First-principles data

[TPSS] MgZnS2 (P-4m2) (remark: doubtful: it includes the strain energy of another functional's geometry): mixing energy relative to ZnS and MgS in the F-43m structure = 11.72 meV per atom